[PBEsol] Pd4Pt3Hf(010) in Immm, #71, slab thickness = 4.0 Å: workfunction = 5.0 eV
[SevenNet-l3i5 (machine-learned potential)] Sr3PtGa3Ge2 in P31m, neutral Pt-on-Ga antisite, 27-atom cell, from the pure elements: ΔE_f = -0.7 eV
[r²SCAN] Al2ZnLaSi in I4mm, #107, neutral La-on-Al antisite, 25-atom supercell, elemental reference states: ΔE_f = 1.8 eV
[r²SCAN] PbInZn4Hf6 in I4/mmm, #139: polycrystalline longitudinal sound velocity = 3.836 km/s, isotropic aggregate V_S = 2.045 km/s, Debye temperature (elastic) = 253.9 K
[MS2] V2O5 in Fdd2, neutral O vacancy (site 3 of 3), 28-atom cell: total spin moment per cell = 2 μB, max. atomic spin moment m_s = 1.111 μB
[HISS] SnPb3Se2Te2(010) in Cm, #8, slab thickness = 8.8 Å: electron affinity χ = 3.6 eV
[HSE06] VZrS4 in Pc, #7: net spin moment = 0.2 μB/atom
[MS0] RhClI2 in C2/m, #12, two-dimensional (2D) nanosheet, 1-layer: ionization energy = 6.1 eV
[PBEsol] GaZn4Au(110) in P4/mmm, #123, slab thickness = 9.7 Å: surface formation energy = 0.6 J/m²
[r²SCAN] vanadium(III) oxyfluoride (VOF) in P4_12_12, #92: lattice parameter a = 4.629 Å, c = 6.106 Å
[r2SCAN+rVV10+SOC] TaHfS2Se2 in P3m1, #156, neutral Se-site vacancy (next to 3 Hf), periodic cell with 24 atoms: near-Fermi-level density of states (DOS, window half-width ≈ 0.4 eV) = 0.478 states/eV per atom
[TASK] GeAs2Te4 in R-3m, #166, two-dimensional (2D) nanosheet, 2 monolayers: m_e* = 0.06 m₀
[r²SCAN] SrGeSe3 in C2/m: hole effective mass m_h* harmonically averaged over directions = 0.791 m₀
[HSE06+D3] Pt2Sn2S5Se3 in P3m1, #156, neutral S-on-Pt antisite (next to 6 S), periodic cell with 36 atoms: mean outward NN displacement Δr around the defect = 0.061 Å, maximum change in position of a host atom = 0.086 Å
[PBEsol] Mn2Cr3GaS8 in R-3m, Cu substituting for Mn, 1 in 4 (remark: doubtful: the moment doesn't fit the electron count, so bands are partly filled on this k-mesh): total spin moment per cell = 3.832 μB, max. atomic spin moment m_s = 3.741 μB
[PBEsol] AcZnAsO in P4/nmm, (101) surface, 7.6 Å film: ionization energy = 2.6 eV
[r²SCAN] TcAg2Br6, Zn at the Ag position in a sheet, sublattice concentration 1/8: workfunction = 5.9 eV
[PBEsol] CaAu8Al4 in C2/m, neutral Al interstitial, 26-atom cell: near-Fermi-level density of states (DOS, window half-width ≈ 0.4 eV) = 0.297 states/eV per atom
[PBEsol] MnNi6Zn in P4/mmm: near-Fermi-level density of states (DOS, window half-width ≈ 0.4 eV) = 1.191 states/eV per atom, spin polarization P close to the Fermi level = -3.19 %, max. atomic spin moment m_s = 2.932 μB
[r²SCAN] GaIn5As2Sb4 in Pm, #6, neutral In-site vacancy (site 2 of 5), 24-atom supercell, elemental reference states (remark: doubtful: it includes the strain energy of another functional's geometry): ΔE_f = 0.7 eV
[r2SCAN+D3(BJ)+SOC] RhSbS3 in P2_1/m, #11, two-dimensional (2D) nanosheet, 1-layer: formation energy from the elements = -0.4 eV atom⁻¹
[r²SCAN] CuBaN in P-1, #2, neutral O interstitial, 36-atom supercell, elemental reference states: ΔE_f = -2.2 eV
[r²SCAN] PdRhLa4(101) in P4/mcc, #124, slab thickness = 7.1 Å: surface formation energy = 0.8 J/m²
[HSE06] Zr6N6TeS2 in P-31m, #162 (remark: doubtful): hole effective mass m_h* harmonically averaged over directions = 0.487 m₀